DFT results

When ordered Sc0.6Ga0.4N [I4/mmm] (under biaxial strain of +2.4% in the (001) plane, other dimensions fixed) is calculated with DFT-PBE, the ⟨σ∥⟩ (tension positive) is 9.131 GPa. When ordered SnSe0.25Te0.75 [P4/mmm] ((001) biaxial strain, ε = -3%) is calculated with DFT-r2SCAN, the ⟨σ∥⟩ (tension positive) is -4.793 GPa. We ran DFT-PBE on ordered Sn0.5Ge0.5O2 [Pmn21] ((001) biaxial strain, ε = -2.4%) and found that its ⟨σ∥⟩ (tension positive) is -7.026 GPa. When ordered Ge0.5Si0.5O2 [Cc] ((001) biaxial strain, ε = +1.6%) is calculated with rigid-ion Morse (force field) (remark: doubtful), the ⟨σ∥⟩ (tension positive) is 1.754 GPa. When Sn2STe [Pm] (+0.75% biaxial strain in the (010) plane) is calculated with PET-OMAD-S (machine-learned potential), the ⟨σ∥⟩ (tension positive) is 0.359 GPa. When Hf3SnO8 [P3m1] ((10-10) biaxial strain, ε = -2%) is calculated with DFT-PBEsol, the ⟨σ∥⟩ (tension positive) is -1.326 GPa. When In [I-43d] ((001) biaxial strain, ε = -2%) is calculated with DFT (LDA), the ⟨σ∥⟩ (tension positive) is -0.753 GPa. When NbTaO5 [Pm] ((001) biaxial strain, ε = +2%) is calculated with DFT-PBEsol, the ⟨σ∥⟩ (tension positive) is 9.118 GPa.